According to HISS+SOC, the (100) SrLaSi4 surface (space group I-4m2) (4.4 Å film) has an electron work function of 3.1 eV.
At the MS-B86bl level, the (001) CaIr4Si2 surface (space group P42/mnm) (9.6 Å film) (remark: doubtful: it includes the strain energy of another functional's geometry) shows a surface energy of 2.3 J/m2.
At the r²SCAN+SOC level, the (110) IrPdCuGa surface (space group F-43m) (8.4 Å film) shows an average DOS within approximately ±0.2 eV of the Fermi level of 0.551 states/eV per atom.
At the HSE06 level, MgZnF2 (space group R-3m) shows an average DOS within approximately ±0.4 eV of the Fermi level of 0.117 states/eV per atom.
According to EAM (force field), the (11-20) NiAgAl3 surface (space group R3m) (7.1 Å film) has a surface energy of 1.1 J/m2.
According to HSE06, Rb2Hg2SnI4 (space group I4/mmm) has a calculated band gap of 0.4 eV.
According to PBEsol, the (10-10) surface of SrCa2O3 (space group P-3m1) (12.0 Å film) has a conduction band minimum below the vacuum level of 2.3 eV.
At the LDA level, the (001) HfMn4P2 surface (space group P42/mnm) (9.0 Å film) (remark: doubtful: it includes the strain energy of another functional's geometry) shows a surface energy of 3.2 J/m2.
At the r2SCAN level, carbon at the boron position (CB) in Mg2Rh5GaB2 (space group P4/mbm) (1 in 8) shows a length of lattice vector a of 9.337 Å, a lattice constant c of 2.903 Å, a mean distance between the dopant and its 6 nearest neighbours of 2.130 Å and a change in average atomic volume of -0.199 %.
According to HSE12s, the (11-20) Ti2SnN surface (space group R3m) (4.6 Å film) has an electron work function of 3.5 eV.
At the LDA level, potassium at the scandium position (KSc) in AlB2-type scandium diboride (1 in 8) (remark: doubtful: it includes the strain energy of another functional's geometry) shows a ΔE_sub of 7.2 eV.
At the r2SCAN level, Rb2SrSn2Se4 (space group C2/m) shows a m_e* of 0.33 m0.